According to PBEsol, Al4 As5 Ga1 (R3m) has an incompressibility of 72 GPa.

According to PBEsol, Al1 La1 O8 Ta2 (Imm2) has an incompressibility of 152 GPa.

At the PET-OMAD-S (machine-learned potential) level, SrAs2SeS3 (P1) shows an incompressibility of 14 GPa.

At the PET-OMAD-S (machine-learned potential) level, Pt4SiGe3 (Cm) shows an incompressibility of 144 GPa.

At the PET-OMat-S (machine-learned potential) level, Hf1 Zn1 Zr1 (P63/mmc) shows an incompressibility of 94 GPa.

At the PET-OMAD-S (machine-learned potential) level, As1 Cd2 Cl1 (I-42d) shows an incompressibility of 34 GPa.

At the PBEsol level, Co1 Ir3 Sc6 Sn2 (I4mm) shows an incompressibility of 108 GPa.

According to SevenNet-l3i5 (machine-learned potential), SrMgAl2 (R3m) has an incompressibility of 42 GPa.

At the MACE-MPA-0 (machine-learned potential) level, Mo1 Pd1 Zr2 (P4/mmm) shows an incompressibility of 150 GPa.

At the MACE-MPA-0 (machine-learned potential) level, Cd6 S1 Se2 Te3 (Pm) shows an incompressibility of 38 GPa.

According to PBEsol, Mg1 N1 O1 Y1 (P4/mmm) has an incompressibility of 158 GPa.

According to r²SCAN, Ti2ZrN3 (I4/mmm) has an incompressibility of 271 GPa.

At the PBEsol level, Al2 As1 B3 P4 (R3m) shows an incompressibility of 105 GPa.

According to PBEsol, Ga1 In2 N6 Sc3 (P2/m) has an incompressibility of 198 GPa.

According to PBEsol, Ag2 In2 Sb1 Sn1 (P-4m2) has an incompressibility of 64 GPa.

According to MACE-MPA-0 (machine-learned potential), Ag1 Au4 In1 (C2/m) has an incompressibility of 106 GPa.

According to SOGGA, Se1 Te2 Zn3 (P63mc) has an incompressibility of 55 GPa.

At the PBEsol level, Ru2PtAl3 (P4/mmm) shows an incompressibility of 215 GPa.

According to PBEsol, Co1 Mg4 Pt3 Sb4 (P-43m) has an incompressibility of 101 GPa.

At the PBEsol level, β-Y2Si2O7 (C2/m) shows an incompressibility of 145 GPa. Measurements on Y2Si2O7 (γ, P21/c) find a bulk modulus of 112 GPa (ceramic).

At the PBEsol level, CoSnCl2F4 (P-1) shows an incompressibility of 26 GPa.

According to PET-MAD-S 1.6 (machine-learned potential), Ag1 Cu1 N2 Ti4 Zr2 (I4/mmm) has an incompressibility of 152 GPa.

According to PET-OMAD-S (machine-learned potential), Al3GaS4Te2 (Cm) has an incompressibility of 29 GPa.

According to PBEsol, Al1 Cu2 Pt1 (Pmm2) has an incompressibility of 179 GPa.

At the PET-OMat-S (machine-learned potential) level, Ge1 Ni1 O6 Y2 (R-3) shows an incompressibility of 130 GPa.

At the PBEsol level, Cu2 Pb1 Se2 Te1 (Imm2) shows an incompressibility of 57 GPa.

According to r2SCAN+D3(BJ), S5 Se1 Ta1 V2 (P3m1) (remark: doubtful) has an incompressibility of 50 GPa.

According to MACE-MPA-0+D3(BJ) (machine-learned potential), Ba2 Nb1 O7 Ta1 (Cm) has an incompressibility of 51 GPa.

According to EAM (force field), Ta7W (Cmmm) has an incompressibility of 204 GPa.

According to PET-MAD-S 1.6 (machine-learned potential), Cd1 Mg1 Te3 Zn1 (Imm2) has an incompressibility of 40 GPa.

At the PET-OMAD-S+D3(BJ) (machine-learned potential) level, Ag2 Ge1 S4 Zn1 (Pc) shows an incompressibility of 73 GPa.

According to MACE-MPA-0 (machine-learned potential), Co1 Dy1 Si3 (I4mm) has an incompressibility of 125 GPa.